Simulation summary

Ba2Rh2Ga3 in P2_1/c / DFT-r2SCAN / avg. Bader vol. (Ba): 29.1 Å^3 / avg. Bader vol. (Rh): 25.5 Å^3 / avg. Bader vol. (Ga): 23.6 Å^3
LiNiOF2 in P21/c / DFT-HSE06 / calculated band gap Eg: 4.77 eV
CuVS2 in P6_3/mmc / DFT-r2SCAN / avg. Bader vol. (Cu): 17.0 Å^3 / avg. Bader vol. (V): 9.3 Å^3 / avg. Bader vol. (S): 19.7 Å^3
Fr2LiEuCl6 in Fm-3m / DFT-HSE06 / calculated band gap Eg: 2.30 eV
Ba6SrCa8 in R-3 / DFT-r2SCAN / calculated band gap Eg: 0.00 eV
NbW3Mo8 in Cmmm / DFT-r2SCAN / plasma frequency: 7.32 eV / rms band velocity at the Fermi level: 8.28 ×10⁵ m/s / ρ0λ product: 7.95 ×10⁻¹⁶ Ω m² / lowest plasma frequency ωp: 7.12 eV / maximum Drude plasma frequency: 7.55 eV / resistivity × MFP along the best axis: 7.27 ×10⁻¹⁶ Ω m²
Y4Pt2O in P21/m / DFT-r2SCAN / heat of formation: -1.68 eV atom⁻¹
La3AuSiSe7 in P6_3 / r2SCAN+rVV10 / bulk/shear modulus ratio: 1.94 / longitudinal speed of sound: 3.98 km/s / transverse sound velocity: 2.20 km/s / mean acoustic wave velocity: 2.45 km/s / ΘD: 248 K / theoretical minimum κL: 0.54 W/(m·K)